DFT results

amorphous InGaZnO4 of low density (5.24 g/cm³), Ga atom (bonded to 4 O; 3.16 Å from the defect) at interstitial H (charge -1; as a hydroxyl; nearest metals Ga at 2.4 Å, Zn at 2.8 Å, In at 2.9 Å, Ga at 3.0 Å and Ga at 3.2 Å) by HSE06 on r²SCAN geometries (remark: such values missed their lab check; a learned potential made the glass; it may ionize in a larger cell; metals trap two of the electrons, and in HSE06 such forms are almost never as stable as charge +1; includes a lasting rearrangement of the glass) -> ⁷¹Ga QCC (C_Q) 15.8 MHz